Calculated properties

| formula | system | theory | remark | core-level Cu 2p3/2 binding energy (from the Fermi level, calibrated to one measured line) [eV] | core-level Cu 2p3/2 binding-energy shift (relative to the substrate's own line) [eV] |
|---|---|---|---|---|---|
| clean Cu(111) | surface Cu atom (bonded to H and 9 Cu, and to Si of the adsorbate; 0.1 Å above the adsorbate-free surface's top heavy atom) beside the adsorbed product of the step SiH2Cl2 → SiH2Cl* + Cl*, 1.14 nm⁻² coverage | RPBE ΔSCF on r2SCAN+rVV10 geometries | its lab check passed, but had no case like this; the product may have lower forms | 933.06 | 0.25 |